Calculated properties

Task: estimate the r²SCAN result for orthorhombic B10Ca5Rh14 (space group Fmmm).
Answer: volume per atom 13.2 Å3/atom

Q: What does r²SCAN give for the (102) surface of NaAu2Al2 (space group P4/nmm)?
A: The surface energy γ is 0.80 J/m².

Q: What does GW (G₀W₀@r2SCAN) give for Ba12Sr4Ti15SnO48 (space group R3m) (start: r²SCAN)?
A: The calculated bandgap is 4.23 eV.

Q: What does the study of doping limits (r2SCAN, against HSE06's band edges) give for lanarkite (O5Pb2S)?
A: The Fermi-level limit for hole doping, measured upward from the top of the valence band is 1.06 eV.